Relaxed structures from a DFT study of NO adsorbed on Al-terminated D023-ZrAl3(110)

They can include metastable forms and reference structures, such as a clean host or a free molecule. Learned potentials proposed many of the starting structures, and made any amorphous part.

A slab (Al66NOZr18), relaxed in rev-vdW-DF2 with the first 48 atoms held:
86
Lattice="12.1265 0 0 -0.2084 12.1247 0 0 0 22.5" pbc="T T F"
Al 6.063 0 6
Al 0.993 1.01 6
Al 8.05 2.021 6
Al 2.979 3.031 6
Al 10.036 4.042 6
Al 4.966 5.052 6
Al -0.104 6.062 6
Al 6.952 7.073 6
Al 1.882 8.083 6
Al 8.938 9.094 6
Al 3.869 10.104 6
Al 10.925 11.114 6
Al 3.529 0.505 7.417
Zr 10.662 1.439 7.417
Zr 5.437 2.602 7.417
Al 0.444 3.537 7.417
Al 7.502 4.546 7.417
Zr 2.508 5.481 7.417
Zr 9.41 6.644 7.417
Al 4.416 7.579 7.417
Al 11.474 8.588 7.417
Zr 6.481 9.523 7.417
Zr 1.256 10.685 7.417
Al 8.389 11.62 7.417
Al 6.063 0 8.834
Al 0.993 1.01 8.834
Al 8.05 2.021 8.834
Al 2.979 3.031 8.834
Al 10.036 4.042 8.834
Al 4.966 5.052 8.834
Al -0.104 6.062 8.834
Al 6.952 7.073 8.834
Al 1.882 8.083 8.834
Al 8.938 9.094 8.834
Al 3.869 10.104 8.834
Al 10.925 11.114 8.834
Zr 3.451 0.581 10.25
Al 10.584 1.516 10.25
Al 5.515 2.525 10.25
Zr 0.522 3.46 10.25
Zr 7.423 4.623 10.25
Al 2.43 5.558 10.25
Al 9.488 6.567 10.25
Zr 4.495 7.502 10.25
Zr 11.396 8.665 10.25
Al 6.403 9.599 10.25
Al 1.334 10.608 10.25
Zr 8.467 11.543 10.25
Al 8.043 2.005 11.582
Al 10.023 4.024 11.598
Al 12.006 6.042 11.609
Al 1.851 8.09 11.575
Al 3.872 10.096 11.589
Al 5.846 12.117 11.589
Al 1.013 1.038 11.708
Al 2.969 3.03 11.721
Al 4.975 5.075 11.732
Al 6.954 7.065 11.71
Al 10.934 11.128 11.688
Al 8.976 9.107 11.772
Zr 10.651 1.428 13.027
Zr 5.443 2.584 13.047
Zr 1.306 10.729 13.036
Zr 2.435 5.527 13.064
Zr 9.436 6.621 13.143
Zr 6.482 9.509 13.09
Al 4.439 7.529 13.332
Al 11.513 8.802 13.284
Al 8.416 11.621 13.313
Al 3.462 0.599 13.425
Al 0.498 3.424 13.367
Al 7.407 4.609 13.436
Al 8.042 2.039 14.242
Al 1.967 8.146 14.238
Al 3.894 10.141 14.246
Al 6.049 0.002 14.254
Al 10.032 3.959 14.261
Al -0.084 5.884 14.415
Al 4.917 5.054 14.535
Al 6.799 7.068 14.521
N 11.012 7.462 14.543
Al 10.894 11.126 14.529
Al 0.991 1.021 14.556
Al 2.957 3.053 14.554
Al 8.874 9.22 14.675
O 9.669 7.574 15.13

A slab (Al66NOZr18), relaxed in rev-vdW-DF2 with the first 48 atoms held:
86
Lattice="12.1265 0 0 -0.2084 12.1247 0 0 0 22.5" pbc="T T F"
Al 6.063 0 6
Al 0.993 1.01 6
Al 8.05 2.021 6
Al 2.979 3.031 6
Al 10.036 4.042 6
Al 4.966 5.052 6
Al -0.104 6.062 6
Al 6.952 7.073 6
Al 1.882 8.083 6
Al 8.938 9.094 6
Al 3.869 10.104 6
Al 10.925 11.114 6
Al 3.529 0.505 7.417
Zr 10.662 1.439 7.417
Zr 5.437 2.602 7.417
Al 0.444 3.537 7.417
Al 7.502 4.546 7.417
Zr 2.508 5.481 7.417
Zr 9.41 6.644 7.417
Al 4.416 7.579 7.417
Al 11.474 8.588 7.417
Zr 6.481 9.523 7.417
Zr 1.256 10.685 7.417
Al 8.389 11.62 7.417
Al 6.063 0 8.834
Al 0.993 1.01 8.834
Al 8.05 2.021 8.834
Al 2.979 3.031 8.834
Al 10.036 4.042 8.834
Al 4.966 5.052 8.834
Al -0.104 6.062 8.834
Al 6.952 7.073 8.834
Al 1.882 8.083 8.834
Al 8.938 9.094 8.834
Al 3.869 10.104 8.834
Al 10.925 11.114 8.834
Zr 3.451 0.581 10.25
Al 10.584 1.516 10.25
Al 5.515 2.525 10.25
Zr 0.522 3.46 10.25
Zr 7.423 4.623 10.25
Al 2.43 5.558 10.25
Al 9.488 6.567 10.25
Zr 4.495 7.502 10.25
Zr 11.396 8.665 10.25
Al 6.403 9.599 10.25
Al 1.334 10.608 10.25
Zr 8.467 11.543 10.25
Al 8.043 2.011 11.589
Al 10.023 4.033 11.602
Al -0.096 6.075 11.602
Al 1.891 8.09 11.589
Al 3.887 10.102 11.595
Al 5.857 12.106 11.595
Al 1.006 1.028 11.716
Al 2.962 3.018 11.716
Al 4.982 5.068 11.734
Al 6.962 7.05 11.734
Al 8.962 9.084 11.733
Al 10.909 11.097 11.735
Zr 10.655 1.468 13.045
Zr 5.428 2.563 13.038
Zr 2.48 5.488 13.045
Zr 1.296 10.695 13.038
Zr 6.53 9.475 13.142
Zr 9.507 6.548 13.176
Al 7.439 4.516 13.305
Al 4.439 7.51 13.328
Al 11.504 8.651 13.305
Al 8.458 11.6 13.328
Al 3.485 0.548 13.404
Al 0.51 3.472 13.371
Al 8.001 1.987 14.259
Al 1.916 8.132 14.259
Al 3.895 10.102 14.262
Al 5.858 12.099 14.262
Al 9.982 3.886 14.377
Al 0.05 6.119 14.378
Al 1.026 1.034 14.545
Al 2.957 2.999 14.545
Al 4.91 5 14.553
Al 6.785 6.896 14.56
Al 9.113 9.265 14.559
Al 10.977 11.172 14.553
N 10.47 5.602 14.792
O 7.649 8.376 15.037

A slab (Al66NOZr18), relaxed in rev-vdW-DF2 with the first 48 atoms held:
86
Lattice="12.1265 0 0 -0.2084 12.1247 0 0 0 22.5" pbc="T T F"
Al 6.063 0 6
Al 0.993 1.01 6
Al 8.05 2.021 6
Al 2.979 3.031 6
Al 10.036 4.042 6
Al 4.966 5.052 6
Al -0.104 6.062 6
Al 6.952 7.073 6
Al 1.882 8.083 6
Al 8.938 9.094 6
Al 3.869 10.104 6
Al 10.925 11.114 6
Al 3.529 0.505 7.417
Zr 10.662 1.439 7.417
Zr 5.437 2.602 7.417
Al 0.444 3.537 7.417
Al 7.502 4.546 7.417
Zr 2.508 5.481 7.417
Zr 9.41 6.644 7.417
Al 4.416 7.579 7.417
Al 11.474 8.588 7.417
Zr 6.481 9.523 7.417
Zr 1.256 10.685 7.417
Al 8.389 11.62 7.417
Al 6.063 0 8.834
Al 0.993 1.01 8.834
Al 8.05 2.021 8.834
Al 2.979 3.031 8.834
Al 10.036 4.042 8.834
Al 4.966 5.052 8.834
Al -0.104 6.062 8.834
Al 6.952 7.073 8.834
Al 1.882 8.083 8.834
Al 8.938 9.094 8.834
Al 3.869 10.104 8.834
Al 10.925 11.114 8.834
Zr 3.451 0.581 10.25
Al 10.584 1.516 10.25
Al 5.515 2.525 10.25
Zr 0.522 3.46 10.25
Zr 7.423 4.623 10.25
Al 2.43 5.558 10.25
Al 9.488 6.567 10.25
Zr 4.495 7.502 10.25
Zr 11.396 8.665 10.25
Al 6.403 9.599 10.25
Al 1.334 10.608 10.25
Zr 8.467 11.543 10.25
Al 8.034 2.044 11.647
Al 10.054 4.052 11.576
Al -0.096 6.061 11.586
Al 1.876 8.074 11.584
Al 3.862 10.102 11.584
Al 5.878 12.115 11.565
Al 1 1.023 11.726
Al 2.95 3 11.723
Al 4.96 5.056 11.697
Al 6.955 7.054 11.697
Al 8.956 9.11 11.704
Al 10.913 11.105 11.72
Zr 9.462 6.672 13.046
Zr 6.464 9.494 13.016
Zr 1.258 10.659 13.047
Zr 10.623 1.468 13.063
Zr 5.457 2.579 13.13
Zr 2.513 5.458 13.079
Al 7.627 4.654 13.218
Al 0.483 3.481 13.356
Al 4.5 7.499 13.375
Al 11.416 8.668 13.423
Al 8.405 11.536 13.386
Al 3.425 0.551 13.457
Al -0.079 6.076 14.245
Al 1.889 8.066 14.241
Al 3.843 10.054 14.235
Al 5.786 11.976 14.19
Al 10.108 4.075 14.257
Al 8.151 1.87 14.388
Al 0.955 1.006 14.541
Al 2.867 3.002 14.547
Al 7.005 7.103 14.502
Al 8.941 9.119 14.537
Al 10.9 11.124 14.541
N 6.413 4.011 14.552
Al 4.862 5.096 14.713
O 6.588 2.619 15.069

A slab (Al66NOZr18), relaxed in rev-vdW-DF2 with the first 48 atoms held:
86
Lattice="12.1265 0 0 -0.2084 12.1247 0 0 0 22.5" pbc="T T F"
Al 6.063 0 6
Al 0.993 1.01 6
Al 8.05 2.021 6
Al 2.979 3.031 6
Al 10.036 4.042 6
Al 4.966 5.052 6
Al -0.104 6.062 6
Al 6.952 7.073 6
Al 1.882 8.083 6
Al 8.938 9.094 6
Al 3.869 10.104 6
Al 10.925 11.114 6
Al 3.529 0.505 7.417
Zr 10.662 1.439 7.417
Zr 5.437 2.602 7.417
Al 0.444 3.537 7.417
Al 7.502 4.546 7.417
Zr 2.508 5.481 7.417
Zr 9.41 6.644 7.417
Al 4.416 7.579 7.417
Al 11.474 8.588 7.417
Zr 6.481 9.523 7.417
Zr 1.256 10.685 7.417
Al 8.389 11.62 7.417
Al 6.063 0 8.834
Al 0.993 1.01 8.834
Al 8.05 2.021 8.834
Al 2.979 3.031 8.834
Al 10.036 4.042 8.834
Al 4.966 5.052 8.834
Al -0.104 6.062 8.834
Al 6.952 7.073 8.834
Al 1.882 8.083 8.834
Al 8.938 9.094 8.834
Al 3.869 10.104 8.834
Al 10.925 11.114 8.834
Zr 3.451 0.581 10.25
Al 10.584 1.516 10.25
Al 5.515 2.525 10.25
Zr 0.522 3.46 10.25
Zr 7.423 4.623 10.25
Al 2.43 5.558 10.25
Al 9.488 6.567 10.25
Zr 4.495 7.502 10.25
Zr 11.396 8.665 10.25
Al 6.403 9.599 10.25
Al 1.334 10.608 10.25
Zr 8.467 11.543 10.25
Al 8.059 2.033 11.602
Al 10.045 4.049 11.589
Al -0.087 6.061 11.594
Al 1.884 8.066 11.594
Al 3.862 10.095 11.589
Al 5.843 12.115 11.602
Al 1.01 1.027 11.735
Al 2.99 3.009 11.735
Al 4.989 5.042 11.736
Al 6.936 7.056 11.734
Al 8.951 9.111 11.716
Al 10.907 11.101 11.716
Zr 10.634 1.446 13.045
Zr 9.448 6.654 13.039
Zr 6.474 9.55 13.044
Zr 1.247 10.647 13.039
Zr 2.555 5.434 13.142
Zr 5.537 2.504 13.175
Al 3.467 0.475 13.307
Al 0.466 3.468 13.327
Al 7.529 4.609 13.307
Al 4.486 7.557 13.328
Al 11.43 8.632 13.403
Al 8.456 11.554 13.372
Al 10.07 4.091 14.259
Al -0.08 6.061 14.262
Al 1.883 8.058 14.262
Al 3.821 10.069 14.259
Al 8.206 2.077 14.379
Al 5.802 11.967 14.379
Al 8.97 9.116 14.546
Al 10.903 11.082 14.546
Al 0.938 0.959 14.553
Al 2.813 2.858 14.558
Al 5.135 5.22 14.56
Al 7.001 7.128 14.552
N 6.499 1.559 14.792
O 3.662 4.345 15.043

A slab (Al66NOZr18), relaxed in rev-vdW-DF2 with the first 48 atoms held:
86
Lattice="12.1265 0 0 -0.2084 12.1247 0 0 0 22.5" pbc="T T F"
Al 6.063 0 6
Al 0.993 1.01 6
Al 8.05 2.021 6
Al 2.979 3.031 6
Al 10.036 4.042 6
Al 4.966 5.052 6
Al -0.104 6.062 6
Al 6.952 7.073 6
Al 1.882 8.083 6
Al 8.938 9.094 6
Al 3.869 10.104 6
Al 10.925 11.114 6
Al 3.529 0.505 7.417
Zr 10.662 1.439 7.417
Zr 5.437 2.602 7.417
Al 0.444 3.537 7.417
Al 7.502 4.546 7.417
Zr 2.508 5.481 7.417
Zr 9.41 6.644 7.417
Al 4.416 7.579 7.417
Al 11.474 8.588 7.417
Zr 6.481 9.523 7.417
Zr 1.256 10.685 7.417
Al 8.389 11.62 7.417
Al 6.063 0 8.834
Al 0.993 1.01 8.834
Al 8.05 2.021 8.834
Al 2.979 3.031 8.834
Al 10.036 4.042 8.834
Al 4.966 5.052 8.834
Al -0.104 6.062 8.834
Al 6.952 7.073 8.834
Al 1.882 8.083 8.834
Al 8.938 9.094 8.834
Al 3.869 10.104 8.834
Al 10.925 11.114 8.834
Zr 3.451 0.581 10.25
Al 10.584 1.516 10.25
Al 5.515 2.525 10.25
Zr 0.522 3.46 10.25
Zr 7.423 4.623 10.25
Al 2.43 5.558 10.25
Al 9.488 6.567 10.25
Zr 4.495 7.502 10.25
Zr 11.396 8.665 10.25
Al 6.403 9.599 10.25
Al 1.334 10.608 10.25
Zr 8.467 11.543 10.25
Al 8.042 2.018 11.585
Al 10.024 4.03 11.611
Al -0.083 6.056 11.611
Al 1.882 8.092 11.578
Al 3.874 10.104 11.585
Al 5.854 12.122 11.583
Al 1.007 1.036 11.719
Al 2.956 3.025 11.717
Al 4.986 5.067 11.716
Al 6.958 7.054 11.723
Al 8.968 9.088 11.73
Al 10.914 11.097 11.723
Zr 5.421 2.579 13.033
Zr 2.506 5.51 13.041
Zr 1.286 10.712 13.039
Zr 10.653 1.443 13.05
Zr 6.5 9.518 13.062
Zr 9.497 6.582 13.177
Al 7.423 4.558 13.326
Al 3.461 0.581 13.437
Al 0.479 3.522 13.388
Al 4.503 7.515 13.37
Al 11.465 8.684 13.406
Al 8.468 11.551 13.398
Al 7.982 1.967 14.235
Al 1.975 8.173 14.222
Al 3.901 10.127 14.239
Al 5.851 12.11 14.238
Al 9.918 3.842 14.344
Al 0.12 6.214 14.449
Al 1.001 1.052 14.544
Al 2.948 3.046 14.545
Al 4.982 5.058 14.527
Al 6.921 7.041 14.527
Al 8.991 9.125 14.543
Al 10.936 11.123 14.543
N 10.307 5.595 14.889
O 11.282 5.879 15.914
